- Ba2GeO4 (Pnma): r2SCAN0 electronic permittivity 3.22, lowest optical vibration at Γ -8 cm⁻¹, highest vibration at Γ, with the longitudinal shift 838 cm⁻¹
- Zn2GeS4 (I-42m): r2SCAN+rVV10 formation energy -0.72 eV/atom
- Sr<sub>2</sub>MgGe<sub>2</sub>O<sub>7</sub> (No. 113): r2SCAN with the gap of HSE06, with independent particles highest principal long-wave refractive index 1.71, energy of the single oscillator that stands for its dispersion 11.2 eV
- wurtzite-derived Zn<sub>3</sub>MoN<sub>4</sub>: DFT (r2SCAN) lattice thermal conductivity along a at 300 K by the Boltzmann equation in r2SCAN 30.18 W/(m K), lattice thermal conductivity along b at 300 K by the Boltzmann equation in r2SCAN 28.91 W/(m K), lattice thermal conductivity along c at 300 K by the Boltzmann equation in r2SCAN 35.16 W/(m K), free path beyond which half of the heat is carried at 300 K by the Boltzmann equation in r2SCAN 219.4 nm, mean lattice thermal conductivity with one isotope of each element at 300 K by the Boltzmann equation in r2SCAN 33.74 W/(m K), share of the heat-carrying phonons' scattering that is by four-phonon collisions at 300 K by the Boltzmann equation in r2SCAN 6.9 %
- Ag6MnCl12 (R-3): hybrid DFT (HSE06) theoretical band gap 0.00 eV
- HfV<sub>2</sub>O<sub>6</sub> (No. 136): r2SCAN+U shear modulus 116 GPa, Young's modulus 301 GPa
- Ca2MgIr2 (Immm): DFT (r2SCAN) shear modulus 33 GPa, Young's modulus 87 GPa
- hexagonal ZrP (No. 194): isotropic Eliashberg theory in PBEsol superconducting temperature by isotropic Eliashberg theory 0.0 K